compound & symmetry & system & theory & volume [Å³ per atom] \\
\hline
Li3ScBr4Cl2 & C2 & - & DFT-r2SCAN & 23.9 \\
Ni$_{2}$Te & R-3m, #166 & - & DFT-r2SCAN & 18.2 \\
UNpWB$_{6}$ & Pbam, #55 & - & DFT-r2SCAN & 10.9 \\
La$_{3}$Al & P4/mmm, #123 & - & DFT-PBE & 32.3 \\
stannite Cu$_{2}$HgSiTe$_{4}$ & I-42m, #121 & - & HSEsol & 27.2 \\
Sr$_{2}$HfTiO$_{6}$ & Pc, #7 & - & DFT-r2SCAN & 12.8 \\
WB4 & P63/mmc & - & DFT-PBE & 8.3 \\
Li$_{2}$CuN & P6/mmm, #191 & - & DFT-HSE06 & 10.8 \\
Cs3Fe4O7(OH)·H2O & P1 & - & DFT-PBE & 15.8 \\
La4Mn3O12 & Im-3m & - & DFT-r2SCAN & 11.8 \\
GdThO$_{2}$N & P3m1, #156 & - & r2SCAN+rVV10 & 15.0 \\
Zr$_{2}$Al$_{3}$C$_{4}$ & P-6m2, #187 & - & DFT-r2SCAN & 12.2 \\
lithium hexafluoroantimonate (LiSbF$_{6}$) & R-3, #148 & - & DFT-PBE & 14.7 \\
La2IrI2 & R-3m & - & r2SCAN+D3 & 34.6 \\
CuMnO$_{3}$ & P-1, #2 & - & r2SCAN+U & 9.7 \\
BeB$_{2}$O$_{4}$ & I-4, #82 & - & DFT-r2SCAN & 6.9 \\
KRa2IO6 & R-3 & - & DFT-r2SCAN & 16.8 \\
HfMnSb & Pnma, #62 & - & DFT-r2SCAN & 19.1 \\
KNbTe$_{2}$ & P6$_{3}$/mmc, #194 & - & DFT-r2SCAN & 28.4 \\
Cs$_{2}$Te$_{3}$ & Cmc2$_{1}$, #36 & - & DFT-r2SCAN & 47.0 \\
Sr$_{2}$Pt$_{2}$InH$_{2}$ & C2/c, #15 & spin-paired calculation & DFT-r2SCAN & 22.0 \\
Cs$_{3}$Tl$_{2}$Cl$_{5}$ & P4/mmm, #123 & - & r2SCAN+rVV10 & 31.2 \\
Ba$_{3}$GeO & Pm-3m, #221 & - & r2SCAN+rVV10 & 30.5 \\
NaFe$_{2}$OF$_{5}$ & Pmc2$_{1}$, #26 & - & r2SCAN+U & 12.3 \\